* GaTiTaO<sub>6</sub> in No. 102: r²SCAN depth of the self-trapped electron's level 1.12 eV, electron self-trapping energy 0.29 eV, depth of the level of an electron self-trapped on Ti 1.12 eV